Calculated properties

Y8Ga3Te4Se (R-3m); r2SCAN+rVV10; ratio of absorption cross-section to particle volume for a small sphere suspended in water at wavelengths of 400 to 700 nm: 17 μm²/μm³; ratio of absorption cross-section to particle volume for a small sphere suspended in water at wavelengths of 700 to 1350 nm: 10 μm²/μm³